Ca3MgAsSe2Cl (Immm) by r2SCAN meta-GGA -> orientationally averaged effective hole mass (harmonic average) 0.613 m_0, maximum zone-centre phonon frequency ω_max of the modelled cell 237.8 cm-1, mixing energy relative to Ca4AsSe2Cl and Mg4AsSe2Cl in the I4/mmm structure 34.57 meV per atom